When ZrO2:Ca (3.12 cat%) in the monoclinic P21/c phase with compensating V_O on 1.56% of sites (film constrained in plane to the (111) net of the polar phase, biaxially strained by +2%, own lowest-energy orientation, alloy modeled by one Zr31CaO63 SQS) is calculated with r2SCAN+rVV10, the mean qB(Ca) is 1.57 e, the mean qB(Zr) is 2.68 e and the mean qB(O) is -1.34 e. We ran scalar-relativistic r2SCAN on the Ti + Y system (two neutral atoms in free space) (interaction energy as a fraction of the bare internuclear repulsion, lowest state identified) (remark: not checked against measurements; r2SCAN's free Ti atom has a configuration that isn't the lowest in CCSD(T)) and found that its interatomic screening function at 1.5 Å separation is 0.00147, its interatomic screening function at 1.6 Å separation is 0.000892, its interatomic screening function at 1.8 Å separation is 0.000232, its interatomic screening function at 2 Å separation is -4.96e-05 and its interatomic screening function at 2.2 Å separation is -0.000191. When HfO2:Mg (3.12 cat%) in the monoclinic P21/c phase with compensating V_O on 1.56% of sites (film constrained in plane to the (001) net of the polar phase, biaxially strained by 0%, own lowest-energy orientation, alloy modeled by one Hf31MgO63 SQS) is calculated with LDA (remark: not checked against measurements), the pseudocubic lattice parameter, shortest axis is 4.975 angstrom, the pseudocubic lattice parameter bpc, with apc ≤ bpc ≤ cpc is 5.174 angstrom and the maximum pseudocubic lattice parameter is 5.213 angstrom. When splitting of CH3C(CH)O* into co-products CH3CO* and CH* on the (111) face of iridium is calculated with harmonic transition-state theory on rev-vdW-DF2 (remark: this method missed its lab check on barriers), the log10 of the forward rate coefficient in s⁻¹ at 200 °C is 6.7, the log10 of the forward rate coefficient in s⁻¹ at 300 °C is 7.7, the log10 of the forward rate coefficient in s⁻¹ at 400 °C is 8.4 and the common logarithm of the rate constant of the back reaction in s⁻¹ per site, at 300 °C and unit coverages is 2.5. When the adsorbed product of the step N-H* + Si2Cl6 → N-Si(SiCl3)Cl2* + HCl (SiCl3 = trichlorosilyl) on β-Si3N4 (0001) with surface densities of 6.0 nm⁻² for NH2 and 6.0 nm⁻² for NH (coverage = 0.67/nm2) is calculated with r2SCAN on r2SCAN+rVV10 geometries (remark: the product may have lower forms), the vacuum-level shift upon adsorption (vs. the adsorbate-free surface) is 0.73 eV. When Co(0001) with an adlayer of Si atoms (supercell area of 0.85 nm²) is calculated with r2SCAN+rVV10//rev-vdW-DF2 (remark: not checked against measurements; at best metastable in rev-vdW-DF2; its magnetic state may differ from rev-vdW-DF2's), the adsorbate formation energy averaged over the layer, 16.5 nm⁻², with chemical potentials set by SiH4(g) and H2(g) is -0.50 eV. We ran optB88-vdW//rev-vdW-DF2 on the surface dissociation step SiF3N(CH3)2* + * → SiF2N(CH3)2* + F* on Ni/Si-terminated NiSi(111) (remark: the same calculation in rev-vdW-DF2 missed its lab check; the saddle is mainly another motion than the bond's breaking) and found that its barrier height from the adsorbed reactant to the transition state is 0.49 eV and its ETS relative to the gas-phase reactant is -0.23 eV. When the (111) intrinsic stacking fault in aluminum arsenide (F-43m) (short repeat cell) is calculated with HSE06 on r2SCAN geometries (remark: the same calculation in r2SCAN missed its lab check on alloys), the planar fault energy is 22.5 mJ/m². When an N dangling bond bonded to two Si, close to the interface of Si3N4 on (001) Si (depth in a-Si3N4 = 3.1 Å, relative to interface 1) is calculated with HSE06 (remark: one site in one model; one charge is only metastable; this method missed its lab check), the trap energy ET − EV for the +1/0 transition, referenced to the Si valence band is -1.24 eV. We ran r2SCAN+rVV10 on the ligand transfer F* + SiCl4 → Cl* + SiFCl3, which hands Cl to a top Hf atom (originally bonded to 5 F and 1 O) on a-HfO2 with 6.7 F/nm² (1.19 nm² supercell) (remark: this method missed its lab check on barriers; one patch of a glass that a learned potential made; the surface is metastable, as it has a lower form) and found that its intrinsic activation energy (relative to the adsorbed reactant) is 0.79 eV, its energy of the TS referenced to the separated reactants is 0.13 eV, its Ea,rev (from the adsorbed products) is 0.76 eV and its effective barrier including desorption, defined as the largest rise from any state to a later state is 0.79 eV. We ran LAK on r2SCAN geometries on a Ga atom (bonded to 4 O; 3.49 Å from the defect) at interstitial H (charge -1; as a hydroxyl; nearest metals Ga at 2.4 Å, Zn at 2.5 Å, Zn at 2.5 Å, Zn at 2.6 Å and Zn at 3.0 Å) in amorphous Ga-Zn oxide (Ga:Zn = 1:2) (remark: such values missed their lab check; a learned potential made the glass; it may ionize in a larger cell; metals trap two of the electrons, and in HSE06 such forms are almost never as stable as charge +1) and found that its ⁷¹Ga quadrupole coupling constant (C_Q) is 24.7 MHz. When a polar o-phase (Pca21) ZrO2 (100) film with 6 layers of metal ions and vacuum on both sides (peroxide-type oxygen adsorption on both sides, 1 O per side per 26 Å² cell, polar c-axis) is calculated with HSE06 on r2SCAN+rVV10 geometries (remark: not checked against measurements; it may have no barrier to the lower form; only metastable; the k-mesh can miss a band edge), the χ (bulk CBM, two-surface average) is 2.95 eV. When the reaction AcOH → OAc* + H* (by O-H scission, opening one of the surface's Si-O bonds; AcOH = acetic acid) on a-SiO2 with an OH site density of 4.1 sites/nm² (in-plane cell area 1.45 nm², pressure of the gas 10 Pa) is calculated with transition-state theory on ωB97M-V//r2SCAN+rVV10 (remark: r2SCAN+rVV10 missed its lab check on sticking probabilities; a lower path may exist; one patch of a glass that a learned potential made; the slab has a lower form; with estimated vibrations), the log10 of the rate constant from the adsorbed state in s⁻¹ at 250 °C is -2.3. We ran transition-state theory with Eckart tunneling on r2SCAN-D4//ωB97X-D3(BJ) on the gas-phase protolysis MoOF4 + HN(CH3)2 → MoO(N(CH3)2)F3 + HF (remark: the same calculation in ωB97M-V missed its lab check on rates) and found that its log10 rate constant (cm3 molecule-1 s-1, 100 °C, high-P limit) is -17.5, its log10 rate constant (cm3 molecule-1 s-1, 200 °C, high-P limit) is -16.8, its log10 rate constant (cm3 molecule-1 s-1, 300 °C, high-P limit) is -16.4 and its log10 rate constant (cm3 molecule-1 s-1, 400 °C, high-P limit) is -16.0. We ran r2SCAN on (100) cleavage of silver (Fm-3m) (cut across the 2.05 Å interlayer gap) and found that its rigid decohesion energy at an opening of 1.4 Å is 1.381 J/m2, its rigid decohesion energy at an opening of 1.9 Å is 1.675 J/m2, its rigid decohesion energy at an opening of 2.6 Å is 1.888 J/m2, its rigid decohesion energy at an opening of 3.6 Å is 1.997 J/m2 and its ideal work of separation (rigid, fully separated) is 2.033 J/m2. We ran PBEsol on rescaled r2SCAN geometries on the bound H–vacancy pair, with the vacancy on the Mo site, in AlMo3 (Pm-3n) (3 Mo and 1 Al around the hydrogen atom) (remark: not checked against measurements) and found that its ZPE-uncorrected E_bind(H_i–vacancy) with attraction taken as positive is 0.84 eV and its Eb(H–vacancy) for interstitial H (positive = bound, incl. r²SCAN ZPE) is 0.86 eV. We ran r2SCAN on an In atom (with a share of the trapped electrons; neighbours O at 2.15, 2.21, 2.24 and 2.62 Å; nearest metal Zn at 2.62 Å; 3.01 Å from the defect) at interstitial H (charge -1; as a hydroxyl; nearest metals Zn at 2.3 Å, Zn at 2.6 Å, Zn at 2.6 Å, Zn at 2.6 Å and Zn at 2.7 Å) in amorphous In-Zn oxide (In:Zn = 1:2) (remark: not checked against measurements; a learned potential made the glass; it may ionize in a larger cell; metals trap two of the electrons, and in HSE06 such forms are almost never as stable as charge +1; without the cell's charged background, about 0.2 eV higher per unit of positive charge; with the core hole its sign may differ) and found that its initial-state indium 1s core-electron binding energy minus its mean value in the film without defects is 0.39 eV and its In 1s binding energy shift without final-state effects, relative to the same atom in the absence of the defect is 0.12 eV. When the gas-phase dissociative electron attachment e⁻ + AsCl2(NHMe) → AsCl(NHMe) + Cl⁻ is calculated with PBE0-D3(BJ)//ωB97X-D3(BJ) (remark: not checked against measurements), the reaction threshold energy from thermochemistry at 0 K is -0.19 eV. When a Ga atom (neighbours O at 1.88, 1.88, 1.92, 1.93 and 2.14 Å; nearest metal Ga at 2.85 Å; 4.86 Å from the defect) at an O vacancy (charge +1; the missing O was bonded to 3 Ga; nearest metals Ga at 1.6 Å, Ga at 2.3 Å, Ga at 2.5 Å, Ga at 2.9 Å and Ga at 3.3 Å) in amorphous oxide of Ga and Zn in the atomic ratio 5:1 is calculated with LAK on r2SCAN geometries (remark: not checked against measurements; a learned potential made the glass; it may ionize in a larger cell; the isotropic part lacks core polarization; this form is never the stable one in HSE06), the isotropic ⁶⁹Ga hyperfine interaction A_iso is 68.5 MHz, the smallest-magnitude ⁶⁹Ga A-tensor principal value is 67.0 MHz, the principal value of A(⁶⁹Ga) with the second-largest magnitude is 67.2 MHz and the largest-magnitude principal value of the ⁶⁹Ga hyperfine tensor is 71.3 MHz. We ran HSE06 on vacant O site in a stack of non-crystalline Al2O3 between W(110) contacts (interface 2, 1.3 Å from the electrode's outermost plane, site bonded to 1 Al and 3 W, 8.8×10¹³ /cm²) (remark: one site in one model) and found that its Bader electrons gained by the electrode from the defect is 1.04. When Sb(OEt)3 adsorbed on hydroxylated α-Al2O3(0001), with 15.3 bridging OH per nm² (molecular adsorbate, areal density 0.73 nm⁻²) is calculated with r2SCAN+rVV10 (remark: not checked against measurements), the adsorption energy, negative when adsorption is favourable is -1.40 eV. When trichloro(cyclopentadienyl)hafnium adsorbed on a full inhibitor layer of aniline (bound by aniline → C6H6N* + ½ H2; 5.4 per nm²) on clean Cu(111) (surface cell area 1.48 nm²) is calculated with rev-vdW-DF2//r2SCAN+rVV10 (remark: not checked against measurements), the molecular adsorption energy (negative if bound) is -0.42 eV. We ran ωB97M-V//PBE0-D3(BJ) on the gas-phase reaction Sn(iPr)Cl3 → SnHCl3 + propene (remark: not checked against measurements) and found that its reaction enthalpy ΔHr at T = 298 K is 122.1 kJ/mol, its reaction Gibbs free energy at 298 K and 1 bar is 73 kJ/mol, its reaction Gibbs free energy at 500 K and 1 bar is 38 kJ/mol and its reaction Gibbs free energy at 700 K and 1 bar is 2 kJ/mol. We ran r2SCAN on nitrogen substituting for oxygen in amorphous InGaZnO4 (charge +1, as N bonded to an O, with O bonded to In at 2.15 Å, In at 2.57 Å, and N bonded to Ga at 1.93 Å, In at 2.10 Å, In at 2.24 Å) (remark: a learned potential made the glass; the holes would rather be in the valence band) and found that its d_O-N is 1.533 angstrom, its highest harmonic vibrational frequency of the defect atoms (host fixed) is 783 cm⁻¹, its QTAIM charge of that O atom is -0.87 e and its QTAIM charge of that N atom is -0.94 e.